DFT results

BiYS$_{3}$ (space group P2$_{1}$/m), (001) surface by the study of adsorption in HSE06+D4 (starting from r²SCAN+rVV10's structures) => adsorption energy of O by HSE06+D4 1.47 eV, adsorption energy of S by HSE06+D4 0.80 eV, adsorption energy of O less that of S by HSE06+D4 0.67 eV